Simulation summary

low-density a-InGaZnO4 (ρ = 5.53 g/cm³), In atom (bonded to 6 O; 3.64 Å from the defect) at interstitial H (charge -1; as H on metal; nearest metals Zn at 1.7 Å, In at 1.9 Å, Zn at 3.0 Å, Ga at 3.3 Å and Ga at 3.5 Å); LAK on r2SCAN geometries (remark: such values missed their lab check, which had only other elements; a learned potential made the glass; usually not the lowest form at this charge); nuclear quadrupole interaction constant C_Q(¹¹⁵In): 240 MHz